[r2SCAN molecular dynamics] O-modified TiN(100) (1.4 O nm⁻² added to the bare surface), recoil ejection of TiO from the surface, kick along the outward normal to the group TiO as a whole, which has 5 Ti-N bonds to the surface and whose Ti lies 1.66 Å below the highest atom, 0.71 nm² cell at 0 K, one trajectory after a recoil of 7.891 eV: rise of the TiO (at 10.48 fs) = 0.500 Å, rise of the TiO (at 22.87 fs) = 1.02 Å, rise of the TiO (at 38.42 fs) = 1.55 Å, rise of the TiO (at 58.07 fs) = 2.03 Å, rise of the TiO (at 86.14 fs) = 2.54 Å, rise of the TiO (at 119.82 fs) = 3.01 Å